DFT results

Formula	Space group	System	Theory	Remark	Result
ullmannite-type IrSbSe(210)	-	terminated by Sb over Ir, from the bulk band edges	HSE06	-	ionization potential (IP) 5.7 eV
chromium(III) fluoride(01-12)	R-3c	terminated by a half-occupied layer of F over F and Cr, from the bulk band edges	r²SCAN+U	-	ionization potential (IP) 9.4 eV
GeSi2As3	C2/m	S on As's site, site 4i at 0.33 0 0.33, in the growth that favours it most	r²SCAN+rVV10 with HSE06 band edges	-	energy of defect formation with the Fermi level at the gap centre 1.14 eV
SrLaPd<sub>4</sub>In<sub>2</sub>(0001)	P-6m2	terminated by a half-occupied layer of Sr over Pd	r²SCAN	-	scalar surface stress ½ Tr f (positive if tensile) 0.3 N/m
CdSnSbP(001)	Cc	terminated by a half-occupied layer of SbP over CdSn, from the bulk band edges	HSE06	-	EA 4.4 eV
C<sub>8</sub>H<sub>8</sub>O<sub>2</sub>	P2<sub>1</sub>/c	N<sub>O</sub> defect, site 4e at 0.24 0.72 0.47	r²SCAN+rVV10 with HSE06 band edges	-	transition level ε(0/-) measured from the VBM 2.06 eV; transition level ε(0/-) measured down from the CBM 1.63 eV
V<sub>6</sub>ZnAl<sub>5</sub>(123)	Immm	terminated by V<sub>6</sub>ZnAl<sub>5</sub> over V<sub>6</sub>ZnAl<sub>5</sub>	r²SCAN	-	work function φ 4.6 eV
rock-salt lithium hydride	-	lithium vacancy migration, charge state -1	RPA+ on HSE06's orbitals	-	E<sub>mig</sub> for a single NN jump of 2.83 Å 0.53 eV
bixbyite yttrium oxide	-	V<sub>O</sub><sup>×</sup> defect, charge state 0	RPA+ on HSE06's orbitals	this method missed its lab check	formation energy with respect to 1/2 O<sub>2</sub> in the gas phase 7.05 eV
La2ZnPdO6	P21/c	O vacancy, site 4e at 0.34 0.21 0.05, in equilibrium with the phases into which the crystal would decompose	r²SCAN with HSE06 band edges	further charges may be stable	energy of defect formation with the Fermi level at the gap centre 1.43 eV
Mg<sub>3</sub>NF<sub>3</sub>(110)	Pm-3m	terminated by a half-occupied layer of Mg<sub>2</sub>F<sub>2</sub> over MgNF	r²SCAN	-	energy of filled surface states above the top of the valence band 0.13 eV; energy of the lowest unoccupied surface state below the CBM 1.84 eV; scalar surface stress ½ Tr f (positive if tensile) 0.9 N/m
beta-Ga2O3	C2/m	interstitial O	DD-RSH-CAM	-	transition level ε(3+/2+) measured from the VBM 1.36 eV; transition level ε(3+/2+) measured down from the CBM 4.37 eV; transition level ε(2+/+) measured from the VBM 1.41 eV; transition level ε(2+/+) measured down from the CBM 4.32 eV; transition level ε(+/0) measured from the VBM 2.33 eV; transition level ε(+/0) measured down from the CBM 3.40 eV
Na2PdO2	Immm	N on O's site	r²SCAN with HSE06 band edges	-	number of unpaired electrons in the +1 charge state 0.00; number of unpaired electrons in the 0 charge state 1; number of unpaired electrons in the -1 charge state 0.00
Ni4Sn3Sb	Pmm2	(011) surface, ending in Sn over 2 Ni, Sn and Sn	r²SCAN	-	work function φ 4.5 eV
α-quartz GeO2	P3121	neutral Ge vacancy, Ge-rich	r²SCAN	-	defect formation energy 10.6 eV
AuAsOS	P2<sub>1</sub>	O<sub>S</sub> defect, site 2a at 0.22 0.2 0.81	HSE06	-	transition level ε(0/2-) measured from the VBM 2.30 eV; transition level ε(0/2-) measured down from the CBM 0.57 eV